With Boltzmann equation in PET-MAD, on a structure that the potential relaxed and DFT didn't, we obtain for InAuZr (F-43m, no. 216) (temperature: 300) a MLIP-BTE ⟨κ_lat⟩ at 300 K of 6.86 W/m·K, a lattice thermal conductivity (LTC) along the highest-LTC direction, MLFF-based BTE, 300 K of 6.86 W/m·K, a lowest directional lattice thermal conductivity at 300 K from the Boltzmann transport equation with a machine-learning interatomic potential of 6.86 W/m·K, a max-to-min anisotropy ratio of the phonon thermal conductivity at 300 K from BTE calculations with a machine-learned force field of 1.00, a κL,avg (300 K, isotopically pure, BTE, MLIP) of 6.90 W/m·K and an average fractional linewidth Γ/ω at T = 300 K from the phonon BTE with an ML potential of 1.21 %. Calculations on Au2Zn3 (P4132) with a learned potential, on a structure that the potential relaxed and DFT didn't yield a V_MLIP (MLIP-relaxed geometry, not DFT-relaxed) of 16.00 A^3/atom, an energy of formation ΔEf from a machine-learned interatomic potential at the geometry optimized with that potential rather than DFT of -0.118 eV atom⁻¹ and a MLP-predicted formation energy with respect to competing phases for a structure relaxed by the MLP only, without DFT of 127 meV atom⁻¹. With r2SCAN+rVV10, we obtain for Be2GeS4 (I-4, no. 82) a ΔEf of -0.84 eV atom⁻¹. Calculations on K2MgSb (Cmcm) with r2SCAN, for the best-conducting or the mean polarisation (remark: above a zero of ε1 at 0.79 eV that is too damped to count) yield an energy of the lowest-lying plasmon mode for the most conducting or the mean polarization of 9.07 eV. With DFT-r2SCAN, we obtain for Y2CF2 (R-3m) a net magnetization of 0.00 μB/atom. With r2SCAN's bands fitted to HSE06's (with spin-orbit coupling), we obtain for Ba2GeAs2P2 (I212121, no. 24) (temperature: 600, bands: hse06, carriers: electrons, doping: 19) an Eg used (HSE06+SOC) of 1.22 eV. With DFT-r2SCAN, we obtain for Al6YCa (P4/mmm, no. 123) a net magnetization of 0.00 μB/atom. Calculations on MgGe2Sb2Se2 (R-3m, no. 166) with r2SCAN+rVV10 yield a ΔEf of -0.42 eV atom⁻¹. Calculations on RuCaSi3 (I4mm, no. 107) with DFT-r2SCAN yield a volume per atom of 17.1 A^3/atom. With DFT-r2SCAN, we obtain for the (11-20) surface plane of Co2Zr2GeTe (R3m, no. 160) (no spin) an IP of 3.79 eV. With DFT-r2SCAN, we obtain for the (0001) surface plane of Ti2ScB6 (P6/mmm, no. 191) a work function Φ of 3.33 eV. Calculations on RhNi3NaCs2Te6 (R-3m, no. 166) (temperature: 300, bands: hse06, carriers: holes, doping: 19) with strained cells' stresses (r2SCAN+rVV10) yield an AMSET input longitudinal modulus of 60 GPa. Calculations on MoCrSe2S2 (Pmc21, no. 26) with DFT-HSE06 yield a theoretical direct gap Eg^dir of 1.06 eV. With r2SCAN+D4, we obtain for Cu2Li4Te3 (P-3m1, no. 164) a volume per atom of 20.6 A^3/atom. With DFT-HSE06, we obtain for SOF7B (R3m, no. 160) a theoretical VBM–CBM gap of 7.35 eV. With DFT-r2SCAN, we obtain for Au3Ge2Si3P6 (I-43m) a calculated density of 6.38 g/cm^3 and a cohesive energy (E_coh) of 3.89 eV atom⁻¹. With DFT-r2SCAN, we obtain for HfMgN2 (R-3m, no. 166) (temperature: 300, carriers: holes, doping: 19) an AMSET-calculated p-type mobility at 300 K along the axis with the second-highest mobility of 121 cm² V⁻¹ s⁻¹, a relative contribution of polar optical phonons to hole scattering in the pure crystal at 300 K of 92 %, a polar optical phonon scattering rate of holes in the pure crystal at 300 K of 20.3 per ps, an AMSET carrier mobility at a p-type doping level of 10¹⁹ cm⁻³ and T = 300 K of 90 cm² V⁻¹ s⁻¹, an AMSET-predicted p-type electrical conductivity at a carrier density of 10¹⁹ cm⁻³ and T = 300 K of 144 S/cm and a deformation potential E_def of the valence band of 3.4 eV. Calculations on WO2 (R3m, no. 160) with DFT-HSE06 yield a theoretical VBM–CBM gap of 1.64 eV. With r2SCAN+U, we obtain for FeK3O4 (P212121, no. 19) a maximum on-site magnetic moment of 2.33 Bohr magnetons, a magnetic polarization J of 0.26 T and an energetic preference for ferromagnetism over the lowest-lying alternative ordering of 2 meV per magnetic atom. Calculations on VOF (Pnma, no. 62) with r2SCAN+U yield a bulk elastic modulus of 109 GPa. Calculations on the (111) surface of Bi2MoO6 (Pca21) with DFT-r2SCAN yield a surface energy σ of 0.58 J/m². With the Boltzmann equation for a metal (on r2SCAN's electron-phonon coupling, with PBEsol's spin-orbit correction), we obtain for InHf2P (P63/mmc, no. 194) (spin-orbit: if heavy) a phonon-limited electrical resistivity at 300 K of 31.03 μΩ·cm, a minimum over directions of the phonon-limited resistivity ρ at 300 K (r2SCAN, with SOC correction if any) of 23.38 μΩ·cm, a ρ_max/ρ_min over directions (r2SCAN, SOC-corrected where applicable) of 1.59, an electronic mean free path ℓ at T = 300 K from r²SCAN, with any spin–orbit coupling correction included of 9.9 nm, an electron Drude lifetime τD at T = 300 K from r2SCAN, with spin–orbit correction if any of 17.3 fs and a line resistivity at 8 nm linewidth and 300 K (square cross-section, r2SCAN with any spin-orbit coupling correction) of 37.1 μΩ·cm. With r2SCAN+rVV10, we obtain for Ag4S5 (P3m1, no. 156) (no spin) a volume per atom of 20.1 A^3/atom. Calculations on Mo2IrO6 (P42/mnm, no. 136) (double counting: following, bands: r2scan, kelvin: 600) with r2SCAN+DMFT at 600 K yield a resistivity change with the assumed scattering rate scaled by 0.1 of 74 %.